{"formula": "TiCu₂Al", "sg": "P6₃/mmc", "case": "platinum incorporated on the copper sublattice (PtCu), 1 in 16", "xc": "DFT-HSE06", "substitution energy [eV]": -2.01}
{"formula": "In₆P₅As", "sg": "Pm", "case": "sulfur incorporated on the phosphorus sublattice (SP) (site 2 of 5), 1 in 10", "xc": "PET-OMat-S (machine-learned potential)", "substitution energy [eV]": -0.39}
{"formula": "Zr₃GeO₈", "sg": "I-42m", "case": "rhenium incorporated on the zirconium sublattice (ReZr) (4-fold site), 1 in 12", "xc": "r²SCAN+rVV10", "substitution energy [eV]": 8.63}
{"formula": "chalcopyrite CuAlSe₂", "sg": "I-42d", "case": "palladium incorporated on the aluminum sublattice (PdAl), 1 in 10", "xc": "r²SCAN+D3(BJ)-ATM", "remark": "doubtful: it includes the strain energy of another functional's geometry", "substitution energy [eV]": 2.82}
{"formula": "Co₂AuS₄", "sg": "I4₁/amd", "case": "copper incorporated on the gold sublattice (CuAu), 1 in 4", "xc": "DFT (LDA)", "remark": "doubtful: it includes the strain energy of another functional's geometry", "substitution energy [eV]": -0.64}
{"formula": "1T-NbS₂", "case": "lithium incorporated on the niobium sublattice (LiNb), 1 in 9", "xc": "rVV10", "substitution energy [eV]": 0.97}
{"formula": "MgRh₂PdB", "sg": "P2/m", "case": "gold incorporated on the palladium sublattice (AuPd), 1 in 6", "xc": "r²SCAN+SOC", "remark": "doubtful: it includes the strain energy of another functional's geometry", "substitution energy [eV]": 0.31}
{"formula": "TaO₂F", "sg": "Ima2", "case": "vanadium incorporated on the tantalum sublattice, 1 in 8", "xc": "DFT-PBEsol", "substitution energy [eV]": 2.30}
{"formula": "ScAu₅", "sg": "P-62m", "case": "cadmium incorporated on the gold sublattice (CdAu) (next to 10 Au and 2 Sc), 1 in 30", "xc": "r²SCAN+SOC", "remark": "doubtful: it includes the strain energy of another functional's geometry", "substitution energy [eV]": -0.30}
{"formula": "Hf₅Si₃", "sg": "P6₃/mcm", "case": "iron incorporated on the hafnium sublattice (FeHf) (15-fold site), 1 in 20", "xc": "MACE-MPA-0 (machine-learned potential)", "substitution energy [eV]": 2.22}
{"formula": "SnGe", "sg": "Cm", "case": "P substituting for Ge (next to 2 Ge and 2 Sn), 1 in 18", "xc": "r²SCAN+SOC", "remark": "doubtful: it includes the strain energy of another functional's geometry", "substitution energy [eV]": 0.41}
{"formula": "Ca3Ni2Sn4", "sg": "C2/m", "case": "Sb substituting for Sn (9-fold site), 1 in 16", "xc": "DFT-r2SCAN", "substitution energy [eV]": -0.41}
{"formula": "ordered Mg₀.₂₅Cd₀.₂₅Zn₀.₅O", "sg": "Cmmm", "case": "nitrogen incorporated on the oxygen sublattice (NO) (next to 2 Cd, 2 Mg and 2 Zn), 1 in 16", "xc": "AM05", "remark": "doubtful: it includes the strain energy of another functional's geometry", "substitution energy [eV]": 4.73}
{"formula": "Al8P7As", "sg": "Amm2", "case": "Pb substituting for Al (site 6 of 6), 1 in 16", "xc": "DFT-HSE06", "remark": "doubtful: it includes the strain energy of another functional's geometry", "substitution energy [eV]": 2.79}
{"formula": "orthorhombic SrCuO₂", "case": "lanthanum incorporated on the strontium sublattice (LaSr), 1 in 8", "xc": "N12", "remark": "doubtful: it includes the strain energy of another functional's geometry", "substitution energy [eV]": -1.89}
{"formula": "γ-MoC", "case": "boron incorporated on the carbon sublattice (BC), 1 in 18", "xc": "MS-PBEl", "remark": "doubtful: it includes the strain energy of another functional's geometry", "substitution energy [eV]": 0.60}
{"formula": "Ga₆Al₂N₃As₅", "sg": "P1", "case": "carbon incorporated on the nitrogen sublattice (CN) (site 2 of 3), 1 in 6", "xc": "TM", "remark": "doubtful: it includes the strain energy of another functional's geometry", "substitution energy [eV]": 1.83}
{"formula": "CoNiCuAl₂", "sg": "P3m1", "case": "gold incorporated on the copper sublattice (AuCu), 1 in 6", "xc": "DFT-r2SCAN", "substitution energy [eV]": -0.32}
{"formula": "ordered Hf₀.₁₂₅Ti₀.₈₇₅N", "sg": "C2/m", "case": "vanadium incorporated on the titanium sublattice (site 4 of 4), 1 in 21", "xc": "r²SCAN+SOC", "remark": "doubtful: it includes the strain energy of another functional's geometry", "substitution energy [eV]": 1.56}
{"formula": "PdAl", "sg": "P213", "case": "Li substituting for Pd, 1 in 16", "xc": "r²SCAN+rVV10", "remark": "doubtful", "substitution energy [eV]": 1.31}
{"formula": "ordered AgBS₁.₅Se₀.₅", "sg": "C2", "case": "tellurium incorporated on the sulfur sublattice (TeS) (site 2 of 2), 1 in 12", "xc": "MACE-MPA-0+D3(BJ) (machine-learned potential)", "substitution energy [eV]": 1.55}
{"formula": "WPd3Cu2", "sg": "P4/mmm", "case": "V substituting for W, 1 in 4", "xc": "DFT-HSE06", "remark": "doubtful: it includes the strain energy of another functional's geometry", "substitution energy [eV]": -0.62}
{"formula": "In2Al2PSb3", "sg": "P1", "case": "Si substituting for Sb (site 1 of 3), 1 in 12", "xc": "SevenNet-l3i5 (machine-learned potential)", "substitution energy [eV]": 0.91}
{"formula": "PtAg₃", "sg": "Pm-3m", "case": "bismuth incorporated on the silver sublattice (BiAg), 1 in 24", "xc": "DFT-r2SCAN", "substitution energy [eV]": 0.00}